With TASK, we obtain for GaAlO3 [R3m] ((11-20) biaxial strain, ε = -1.6%) an orientationally averaged effective hole mass (harmonic average) of 0.849 m0.

Calculations on ordered W0.75Mo0.25O3 [I4mm] with r2SCAN meta-GGA (remark: doubtful) yield an orientationally averaged effective hole mass (harmonic average) of 1.619 m0.